HISS predicts that Si_i in α-quartz SiO2 (#154) (net spin 0 μB at charge +4 and 1 μB at charge +3, in a metastable form at charge +3) (remark: one charge is never the lowest (negative U); an unsure charge correction; one vibration describes it poorly; such values missed their lab check) has a Huang Rhys factor (charge +4, from the geometry of charge +3) of 89, an effective phonon energy (charge +4, along the +4/+3 configuration coordinate) of 39 meV and an effective phonon energy (charge +3, along the +4/+3 configuration coordinate) of 22 meV. HSE predicts that Rh_Hf in monoclinic HfO2 (net spin 1 μB at charge -2 and 0 μB at charge -3, in a metastable form at charge -3) (remark: a lower electronic state was found; one vibration describes it poorly; such values missed their lab check) has a Huang Rhys factor (charge -2, from the geometry of charge -3) of 92, an effective phonon energy (charge -2, along the -2/-3 configuration coordinate) of 20 meV, a Huang Rhys factor (charge -3, from the geometry of charge -2) of 60 and an effective phonon energy (charge -3, along the -2/-3 configuration coordinate) of 27 meV.